YMg3Ni2 (C2/m) was studied in r2SCAN meta-GGA, where its electronic density of states at the Fermi level N(E_F) equals 0.53 per eV per atom. Within r2SCAN meta-GGA, tetragonal LaPd₄Ga₂ (P4₂/mnm) is found to have an electronic density of states at the Fermi level N(E_F) of 0.40 per eV per atom. Within r2SCAN meta-GGA, monoclinic Rh₃PtGe₄ (Pm) is found to have an electronic density of states at the Fermi level N(E_F) of 0.27 per eV per atom. tetragonal Ca₂MgNi₃Ge₄ (P4̄m2) was studied in r2SCAN meta-GGA, where its electronic density of states at the Fermi level N(E_F) equals 0.47 per eV per atom. Within r2SCAN meta-GGA, orthorhombic Ti₃Pd₂Si₃ (Cmcm) is found to have an electronic density of states at the Fermi level N(E_F) of 0.62 per eV per atom. orthorhombic SrAg₂In₄ (Pnma) was studied in r2SCAN meta-GGA, where its electronic density of states at the Fermi level N(E_F) equals 0.31 per eV per atom. cubic Ba₂InTeO₆ (Fm3̄m) was studied in r2SCAN meta-GGA, where its electronic density of states at the Fermi level N(E_F) equals 0.10 per eV per atom. orthorhombic CoRh₃ (Imm2) was studied in r2SCAN meta-GGA, where its electronic density of states at the Fermi level N(E_F) equals 1.03 per eV per atom. Rh7Ir3 (C2/m) was studied in r2SCAN meta-GGA, where its electronic density of states at the Fermi level N(E_F) equals 1.13 per eV per atom. La4PSe3 (Cmmm) was studied in r²SCAN+rVV10, where its electronic density of states at the Fermi level N(E_F) equals 0.47 per eV per atom. orthorhombic La₂Ru₂Ir₃B₄ (Fmmm) was studied in r2SCAN meta-GGA, where its electronic density of states at the Fermi level N(E_F) equals 0.56 per eV per atom. orthorhombic Y₃MgCuAu₂In₂ (Amm2) was studied in r2SCAN meta-GGA, where its electronic density of states at the Fermi level N(E_F) equals 0.54 per eV per atom. Within r2SCAN meta-GGA, orthorhombic La₂In₂Si (Cmcm) is found to have an electronic density of states at the Fermi level N(E_F) of 0.42 per eV per atom. Within r2SCAN meta-GGA, orthorhombic V₁₁Fe (Immm) is found to have an electronic density of states at the Fermi level N(E_F) of 1.20 per eV per atom. Within r²SCAN+rVV10, monoclinic Ba₄Pd (P2/m) is found to have an electronic density of states at the Fermi level N(E_F) of 0.48 per eV per atom. rhombohedral RhPt₃Al₄ (R3) was studied in r2SCAN meta-GGA, where its electronic density of states at the Fermi level N(E_F) equals 0.46 per eV per atom.